Calculated properties

Crystal  System  Theory  Remark  Reaction barrier referenced to the separately adsorbed reactants [eV]
cyclo[C(CHCH2)CCHCHCH]_ad + O_ad → cyclo[C(CHCH2)CCCHCH]_ad + OH_ad on the (10-15) surface of Ru  -  rev-vdW-DF2  this method missed its lab check; the barrier may be too low, as DFT didn't follow the whole path  1.70
surface step TiF4* + H* ⟶ TiF3* + HF* on C54-type TiSi2(111) terminated by Si  -  r2SCAN+rVV10//rev-vdW-DF2  the same calculation in rev-vdW-DF2 missed its lab check; the saddle is only one stage's, and another may be higher; DFT didn't follow the whole path  1.48
reaction MoO2Cl2* + H* → MoO2Cl* + HCl* on Si-terminated tetragonal MoSi2(112) precovered with 7.3 H per nm²  surface cell area 1.24 nm²  rev-vdW-DF2  this method missed its lab check on clean surfaces' barriers; the surface itself rearranges; the layer rearranges into a higher form than its reference, and a lower one may exist; an adsorbed state may be short-lived; it may split as it lands; the barrier may be far too high, as the path may not begin at the reactant's lowest pose  2.59
reaction CH3CH2OH* + Cl* → CH3CH2O* + HCl* on the Cu(111) surface  -  rev-vdW-DF2  this method missed its lab check; a lower minimum lies just before the saddle  1.09